Formula & Space group & Case & Functional & Remark & Result \\
\hline
wurtzite gallium phosphide & - & -2.4% strain applied along the [0001] axis & r2SCAN & - & energy relative to the unstrained cell 7.189 meV/atom; uniaxial stress, positive in tension -4.613 GPa \\
Bi$_6$Cd$_8$CsNa & Pmmm & (001)-plane biaxial strain: +1.5%, cell clamped out of plane & PBE & doubtful & energy relative to the unstrained cell 1.602 meV/atom \\
HfNiSi$_2$ & Pmn2$_1$ & -0.75% strain applied along the [100] axis & MACE-MPA-0 (machine-learned potential) & - & energy relative to the unstrained cell 0.396 meV/atom; uniaxial stress, positive in tension -1.251 GPa \\
N$_8$SiTi$_5$ & F$\bar{4}$3m & (001)-plane biaxial strain: +2%, cell clamped out of plane & PET-MAD-S 1.6 (machine-learned potential) & - & energy relative to the unstrained cell 13.71 meV/atom; mean in-plane stress, positive in tension 10.18 GPa \\
Pb$_4$Se$_5$Sn & I4/mmm & +1.6% strain applied along the [001] axis & GFN1-xTB (tight binding) & - & energy relative to the unstrained cell 5.416 meV/atom; uniaxial stress, positive in tension 4.104 GPa \\
hP12-WB2 & P63/mmc & -2.4% biaxial strain in the (10-10) plane, other dimensions held & PET-OMat-S (machine-learned potential) & - & energy relative to the unstrained cell 30.20 meV/atom; mean in-plane stress, positive in tension -23.06 GPa \\
HfN$_6$Nb$_5$ & P$\bar{6}$m2 & +1.2% strain applied along the [11$\bar{2}$0] axis & MACE-MPA-0 (machine-learned potential) & - & energy relative to the unstrained cell 2.205 meV/atom; uniaxial stress, positive in tension 5.348 GPa \\
Ba$_4$O$_{10}$Ti$_3$ & Cmce & -0.75% strain applied along the [010] axis & PBEsol & - & energy relative to the unstrained cell 0.553 meV/atom; uniaxial stress, positive in tension -1.614 GPa \\